{"formula": "TiNbB2 (010) surface", "sg": "Amm2, no. 38", "case": "8.2 Å film", "xc": "GGA-PBEsol", "calculated energy gap [eV]": 0.00}